- OH-terminated α-cristobalite SiO₂(101) bearing 4.9 single Si–OH groups per square nanometer, O atom (in C4H12NOSi; bonded to C and Si; accepting an H bond from O) of the adsorbed product of the step O-SiMe2(NMe2)* + N2O → O-SiMe(NMe2)(OMe)* + N2 (earlier: SiMe2(NMe2)2 binds at O-H and loses NMe2 as HNMe2), adsorption density 0.61 nm⁻²: PBEsol ΔSCF on r2SCAN+rVV10 geometries (remark: not checked against measurements; the product may have lower forms) ΔBE(O 1s) vs. O bonded to N in N₂O(g) -3.39 eV